{"formula": "SrAuZn2In", "sg": "I4mm, No. 107", "xc": "r2SCAN", "spectral width of the indefinite-permittivity range [eV]": 0.00, "mean imaginary part of the interband dielectric function from 800 to 2500 nm": 28}
{"formula": "HfZr2Al", "sg": "P4/mmm, No. 123", "xc": "r2SCAN", "spectral width of the indefinite-permittivity range [eV]": 0.00, "mean imaginary part of the interband dielectric function from 800 to 2500 nm": 35}
{"formula": "YNiAu", "sg": "C2/m, No. 12", "xc": "r2SCAN", "spectral width of the indefinite-permittivity range [eV]": 0.00, "mean imaginary part of the interband dielectric function from 800 to 2500 nm": 32}
{"formula": "La5IrGa2", "sg": "Pbam", "xc": "r2SCAN", "spectral width of the indefinite-permittivity range [eV]": 0.00, "mean imaginary part of the interband dielectric function from 800 to 2500 nm": 43}